CrNi6Au in P4/mmm, No. 123 / r2SCAN meta-GGA / quadrupole coupling size (Au): 26.2 MHz / highest NQR line (Au): 13.1 MHz